| crystal | space group | case | theory | result |
|---|---|---|---|---|
| zinc metastannate | No. 12 | +4.5% axial strain in the [001] direction | PET-OMat-S (machine-learned potential) | strain energy 9.577 meV per atom; uniaxial stress σ (positive in tension) 5.179 GPa |
| ordered ZrS$_{1.5}$Te$_{0.5}$ | No. 31 | -2% equibiaxial strain in (010) | rev-vdW-DF2 | strain energy 9.441 meV per atom; average in-plane stress (tensile positive) -3.051 GPa |
| Nb$_{2}$Pb$_{4}$O$_{9}$ | No. 164 | at p = 4 GPa | r²SCAN | relative change in volume ΔV/V$_{0}$ -4.066 % |
| ordered Hf$_{0.5}$Zr$_{0.5}$MoN$_{2}$ | No. 187 | +2% biaxial strain in (0001), no Poisson relaxation | PBE | strain energy 16.99 meV per atom; average in-plane stress (tensile positive) 11.97 GPa |
| lead chloride | - | free-standing 2D crystal, with the lattice vectors of PbBr$_{2}$ | PBEsol | EA 4.31 eV |
| LiMn2InTe4 | I-42m | - | HSE06 | computed minimum vertical band gap 2.539 eV; maximum atom-resolved spin moment 4.429 μB |
| ordered ZnS$_{0.2}$Se$_{0.8}$ | No. 160 | - | r²SCAN | directionally averaged hole effective mass (harmonic mean) 0.319 mₑ |
| GaInSe$_{2}$Te | No. 160 | - | r²SCAN+D3(BJ) | volume 25.4 Å^3/atom |